DFT results

| crystal | symmetry | case | theory | computed energy gap [eV] |
|---|---|---|---|---|
| MoHfN2 | P-3m1 | biaxially strained by -1.6% in the (11-20) plane | GGA-PBE | 0.00 |